Computed values

Calculations on the 121Sb Mössbauer spectrum of Mg3Sb2 (Fdd2) with r2SCAN+rVV10 yield an isomer shift against InSb (Sb) of 1.24 mm/s, a quadrupole coupling (Sb) of -3.14 mm/s, a field gradient Vzz (Sb) of 7.16 ×10²¹ V/m² and a field gradient's asymmetry (Sb) of 0.38.
With r2SCAN meta-GGA, we obtain for the 121Sb Mössbauer spectrum of Au14SnSb (Amm2) an isomer shift against InSb (Sb) of -2.03 mm/s, a quadrupole coupling (Sb) of 2.47 mm/s, a field gradient Vzz (Sb) of -5.64 ×10²¹ V/m² and a field gradient's asymmetry (Sb) of 0.07.
Calculations on the 121Sb Mössbauer spectrum of Rb2USb3O12 (R-3m) with r2SCAN meta-GGA yield an isomer shift against InSb (Sb) of 8.74 mm/s, a quadrupole coupling (Sb) of -1.92 mm/s, a field gradient Vzz (Sb) of 4.37 ×10²¹ V/m² and a field gradient's asymmetry (Sb) of 0.41.
With r2SCAN+rVV10, we obtain for the 121Sb Mössbauer spectrum of Sr5Sb2OS (P4/mmm) an isomer shift against InSb (Sb) of 1.74 mm/s, a quadrupole coupling (Sb) of -0.26 mm/s, a field gradient Vzz (Sb) of 0.58 ×10²¹ V/m² and a field gradient's asymmetry (Sb) of 0.00.
Calculations on the 121Sb Mössbauer spectrum of SbClF10 (Pbcm) with r2SCAN+rVV10 yield an isomer shift against InSb (Sb) of 9.94 mm/s, a quadrupole coupling (Sb) of 2.47 mm/s, a field gradient Vzz (Sb) of -5.62 ×10²¹ V/m² and a field gradient's asymmetry (Sb) of 0.21.
Calculations on the 121Sb Mössbauer spectrum of ZnTiSb(PO4)3 (R3c) with r2SCAN meta-GGA yield an isomer shift against InSb (Sb) of -7.65 mm/s, a quadrupole coupling (Sb) of 6.82 mm/s, a field gradient Vzz (Sb) of -15.6 ×10²¹ V/m² and a field gradient's asymmetry (Sb) of 0.00.
With r2SCAN+rVV10, we obtain for the 121Sb Mössbauer spectrum of BaCaAuSb (F-43m) an isomer shift against InSb (Sb) of 0.65 mm/s and a quadrupole coupling (Sb) of 0.00 mm/s.
With r2SCAN meta-GGA, we obtain for the 121Sb Mössbauer spectrum of NiRhCuSb (F-43m) an isomer shift against InSb (Sb) of 3.44 mm/s and a quadrupole coupling (Sb) of 0.00 mm/s.
Calculations on the 121Sb Mössbauer spectrum of Ca2CmSbO6 (Pc) with r2SCAN meta-GGA yield an isomer shift against InSb (Sb) of 8.19 mm/s, a quadrupole coupling (Sb) of 1.25 mm/s, a field gradient Vzz (Sb) of -2.85 ×10²¹ V/m² and a field gradient's asymmetry (Sb) of 0.55.
With r2SCAN+rVV10, we obtain for the 121Sb Mössbauer spectrum of CaLaSbTe (R3m) an isomer shift against InSb (Sb) of 1.25 mm/s, a quadrupole coupling (Sb) of -1.13 mm/s, a field gradient Vzz (Sb) of 2.57 ×10²¹ V/m² and a field gradient's asymmetry (Sb) of 0.00.
Calculations on the 121Sb Mössbauer spectrum of Ba3AlSb2O9 (P-3m1) with r2SCAN meta-GGA yield an isomer shift against InSb (Sb) of 2.26 mm/s, a quadrupole coupling (Sb) of 0.57 mm/s, a field gradient Vzz (Sb) of -1.29 ×10²¹ V/m² and a field gradient's asymmetry (Sb) of 0.00.
With r2SCAN meta-GGA, we obtain for the 121Sb Mössbauer spectrum of Sc2Rh5B2Sb (P4/mbm) an isomer shift against InSb (Sb) of 2.48 mm/s, a quadrupole coupling (Sb) of -3.67 mm/s, a field gradient Vzz (Sb) of 8.38 ×10²¹ V/m² and a field gradient's asymmetry (Sb) of 0.00.
With r2SCAN+rVV10, we obtain for the 121Sb Mössbauer spectrum of SbTe3 (Pmmm) an isomer shift against InSb (Sb) of -3.77 mm/s, a quadrupole coupling (Sb) of 5.19 mm/s, a field gradient Vzz (Sb) of -11.8 ×10²¹ V/m² and a field gradient's asymmetry (Sb) of 0.23.
With r2SCAN meta-GGA, we obtain for the 121Sb Mössbauer spectrum of Ni5SiSb (P4/mmm) an isomer shift against InSb (Sb) of 3.36 mm/s and a quadrupole coupling (Sb) of 0.02 mm/s.
Calculations on the 121Sb Mössbauer spectrum of Sc2Zr2BiSb (I4mm) with r2SCAN meta-GGA yield an isomer shift against InSb (Sb) of 2.14 mm/s, a quadrupole coupling (Sb) of 0.72 mm/s, a field gradient Vzz (Sb) of -1.63 ×10²¹ V/m² and a field gradient's asymmetry (Sb) of 0.00.
Calculations on the 121Sb Mössbauer spectrum of Ag2BiSbTe4 (P2/m) with r2SCAN+rVV10 yield an isomer shift against InSb (Sb) of -6.16 mm/s and a quadrupole coupling (Sb) of 0.21 mm/s.